First-principles data

## bare Si(001) slab with the (2×1) reconstruction, band of the Sn-H stretch of SnH3 bonded to Si (the higher in wavenumber of 2 such; one mode per cell) at the reacting site after the step SnH4(g) → SnH3* + H* (at the two atoms of one dimer (bare Si and bare Si)), cell area 2.4 nm²
DFT-PBEsol results
remark: the product may have lower forms
band position (harmonic approximation): 1866 cm-1

## OH-terminated amorphous SiO2 (4.1 OH nm⁻²), band of the O-H stretch of OH bonded to Si (2 modes per cell) at the reacting site after the step O-H* + O-HfCl3* → (O)2HfCl2* + HCl (earlier: HfCl4 binds at O-H and loses Cl as HCl), cell area 1.5 nm²
r2SCAN+rVV10 results
remark: such values missed their lab check in r2SCAN+rVV10; one small patch, and a learned potential made the glass; the product may have lower forms
intensity-weighted harmonic frequency ΣI_iω_i/ΣI_i: 3831 cm-1
ν_anh (Morse estimate): 3645 cm-1
harmonic frequency of the deuterated isotopologue (D replacing H): 2790 cm-1